Simulation summary

We ran DFT-HSE06 on LiZnAl₄Sb₅ (space group I4̄, no. 82) and found that its calculated bandgap is 1.58 eV. When YFe₂Co₂ (space group I4/mmm, no. 139) is calculated with DFT-r2SCAN, the mean atomic volume is 15.1 Å³/atom. We ran r²SCAN+U on MnAs₂O₆ (space group P3̄1m, no. 162) and found that its ρ is 5.29 g/cm^3 and its ΔE vs. competing phases is -57 meV/atom. We ran HSE06+D3 on CaBiO₂Cl (space group I4mm, no. 107) and found that its total magnetic moment per atom is 0.00 Bohr magnetons per atom. When cubic double perovskite Cs₂AgFeBr₆ is calculated with r²SCAN+U, the E_f is -1.23 eV atom⁻¹. When Ru₂TaSb (space group I4/mmm, no. 139) is calculated with DFT-r2SCAN, the E_f is -0.22 eV atom⁻¹. When Na3Mn3SbP2 (space group P4/nmm) (transition: Néel) is calculated with r²SCAN+rVV10 fit to orders, the magnon bandwidth from energy mapping is 207 meV. When Sr3VO5 (space group P4/mmm) is calculated with r²SCAN+U, the E_f is -3.00 eV atom⁻¹.